ZnAuLi (P3m1, trigonal) | r²SCAN | density 10.01 g/cm³ | energy relative to competing phases 18 meV atom⁻¹ | cohesion energy 2.57 eV per atom | density of states at the Fermi level 0.27 per eV per atom
KSrRhH6 (F-43m) | r²SCAN+rVV10 | density 3.45 g/cm³ | energy relative to competing phases -36 meV atom⁻¹ | cohesion energy 3.10 eV per atom
tetragonal BiOI (P4/nmm, tetragonal) | r²SCAN | density 7.58 g/cm³ | energy relative to competing phases -26 meV atom⁻¹ | cohesion energy 3.17 eV per atom; vs observed: density = 7.922 g/cm³ (tetragonal, 298 K)
Tl8B2Se6BrCl (P3m1) | r²SCAN | density 6.52 g/cm³ | cohesion energy 3.08 eV per atom
PtPdBa6 (P312, trigonal) | r²SCAN | density 4.47 g/cm³ | energy relative to competing phases -5 meV atom⁻¹ | cohesion energy 3.22 eV per atom | density of states at the Fermi level 0.53 per eV per atom
In4BaI6 (C2/m, monoclinic) | r²SCAN+rVV10 | density 4.62 g/cm³ | cohesion energy 2.82 eV per atom
Th2Bi (I4/mcm) | r²SCAN | density 11.49 g/cm³ | energy relative to competing phases 64 meV atom⁻¹ | cohesion energy 5.18 eV per atom | density of states at the Fermi level 0.70 per eV per atom
LiIrPtAl (F-43m) | r²SCAN | density 13.59 g/cm³ | cohesion energy 5.34 eV per atom | density of states at the Fermi level 0.228 per eV per atom
KGeH3 (R3m, rhombohedral) | r²SCAN | density 2.04 g/cm³ | energy relative to competing phases 28 meV atom⁻¹ | cohesion energy 2.50 eV per atom
TaHfC2 (R-3m, rhombohedral) | r²SCAN | density 13.58 g/cm³ | energy relative to competing phases -14 meV atom⁻¹ | cohesion energy 8.32 eV per atom | density of states at the Fermi level 0.27 per eV per atom; vs observed: Ta0.5Hf0.5C (alloy, rock salt, Fm-3m): density = 13.6 g/cm³ (X-ray diffraction)
SnPbNb6 (Pm-3, cubic) | r²SCAN | density 9.70 g/cm³ | energy relative to competing phases 12 meV atom⁻¹ | cohesion energy 5.68 eV per atom | density of states at the Fermi level 1.36 per eV per atom
ZnRbF3 (P63/mmc, hexagonal) | r²SCAN | density 4.29 g/cm³ | energy relative to competing phases 67 meV atom⁻¹ | cohesion energy 3.72 eV per atom